First-principles data

- SiMe3Cl adsorbed on Si0.5Ge0.5(100)-(2×1), with one H on each dimer atom, coverage 0.82 per nm², intact: rev-vdW-DF2//r²SCAN+rVV10 (remark: not checked against measurements; one random arrangement of the alloy) ΔE_ads (negative means binding) -0.32 eV
- H2S adsorbed on a free monolayer of WSe2, coverage 0.66 per nm², intact: r²SCAN+rVV10 (remark: not checked against measurements) ΔE_ads (negative means binding) -0.16 eV
- atomic O on NH2/NH-covered β-Si3N4(0001) (6.0 and 6.0 per square nanometre, respectively), coverage 0.67 per nm²: rev-vdW-DF2//r²SCAN+rVV10 (remark: not checked against measurements; at best metastable, as a reacted form is lower in r2SCAN+rVV10) ΔE_ads (negative means binding) -2.74 eV, Ead referenced to 0.5 O2 0.35 eV
- trimethylindium molecule adsorbed on the bare (110) surface of In0.5Ga0.5As, coverage 0.69 per nm², intact: ωB97M-V//r²SCAN+rVV10 (remark: the same calculation in r2SCAN+rVV10 missed its lab check; partly dissociated, with a bond stretched by over 18%; the alloy is an ordered stand-in) ΔE_ads (negative means binding) -1.48 eV
- AlMe3 adsorbed on Ge(100)-(2×1), with one SH and one H on each dimer, and every SH on the same side of the row, coverage 0.78 per nm², intact: r²SCAN+rVV10 (remark: not checked against measurements; counts from the monomer, though the vapour can be largely dimers; at best metastable, as a reacted form is lower in r2SCAN+rVV10) ΔE_ads (negative means binding) -0.79 eV
- Al(iPr-amd)(CH3)2 adsorbed on Al-terminated θ-CuAl2(001), iPr-amd: N,N'-diisopropylacetamidinate: r²SCAN+rVV10//rev-vdW-DF2 (remark: the same calculation in rev-vdW-DF2 missed its lab check) binding energy to the surface (negative if bound) -1.13 eV, formation energy (reference phases: Al(s), CH4(g), NH3(g), H2(g)) 6.52 eV
- Hf(OMe)4 adsorbed on hydroxylated monoclinic HfO2(-111), with 2.3 terminal OH and 2.3 bridging OH per nm², coverage 0.76 per nm², intact: RPBE-D3//r²SCAN+rVV10 (remark: not checked against measurements; counts from the monomer, though the vapour can be largely dimers; a bond of the surface opens) ΔE_ads (negative means binding) -3.28 eV
- H2O/NiSi(010), clean surface, Pnma setting (b shortest), coverage 0.89 per nm², intact: vdW-DF2 (remark: not checked against measurements; the thin slab distorts; the surface is metastable, as it has a lower form) ΔE_ads (negative means binding) -0.28 eV
- SiMe4 adsorbed on hydroxylated hexagonal La2O3(0001), with 10.0 OH per nm², coverage 0.83 per nm², intact: rev-vdW-DF2//r²SCAN+rVV10 (remark: not checked against measurements; one of several forms of this termination; the surface is metastable, as it has a lower form) ΔE_ads (negative means binding) -0.41 eV
- H2S adsorbate on Si(111) with a complete Si–CH3 termination layer, coverage 0.87 per nm², intact: CCSD(T)-corrected RPA+rSE//r²SCAN+rVV10 (remark: not checked against measurements) ΔE_ads (negative means binding) -0.12 eV
- N(CH3)3 adsorbed on the Al-terminated RuAl(100) surface: rev-vdW-DF2 (remark: this method missed its lab check) binding energy to the surface (negative if bound) -0.99 eV, formation energy relative to CH4(g), NH3(g) and H2(g) 1.63 eV
- tris(N,N'-diisopropylformamidinato)yttrium adsorbed on α-cristobalite SiO2(101) with 4.9 single silanols per nm², coverage 0.61 per nm², intact: ωB97M-V//r²SCAN+rVV10 (remark: the same calculation in r2SCAN+rVV10 missed its lab check) ΔE_ads (negative means binding) -1.29 eV
- H2 adsorbed on (111)-oriented, Al/Sc-terminated Al3Sc after prior adsorption of 10.3 H atoms per nm², 1.16 nm² cell: r²SCAN+rVV10//rev-vdW-DF2 (remark: the same calculation in rev-vdW-DF2 missed its lab check on clean surfaces) binding energy to the surface (negative if bound) -0.13 eV, change in E_ads with respect to the pristine surface (positive = less strongly bound) 0.17 eV
- chd adsorbed on Si-terminated C49-TiSi2(021) (axes a < c < b), chd: 1,3-cyclohexadiene: optB88-vdW//rev-vdW-DF2 (remark: the same calculation in rev-vdW-DF2 missed its lab check) binding energy to the surface (negative if bound) -1.32 eV, formation energy w.r.t. CH4(g) + H2(g) 5.18 eV
- MeNH2 adsorbed on hydroxylated anatase TiO2(001), with 4.7 terminal OH per nm², coverage 0.78 per nm², intact: RPA+rSE@PBEsol//r²SCAN+rVV10 (remark: not checked against measurements; the real surface's reconstruction is left out; at best metastable, as a reacted form is lower in r2SCAN+rVV10) ΔE_ads (negative means binding) -1.13 eV
- CH4 adsorbed on GaN(0001), with OH on three in four of the top Ga atoms and H2O on the rest, coverage 0.95 per nm², intact: RPBE-D3//r²SCAN+rVV10 (remark: not checked against measurements; the slab has an unscreened polarization field; the surface is metastable, as it has a lower form) ΔE_ads (negative means binding) -0.15 eV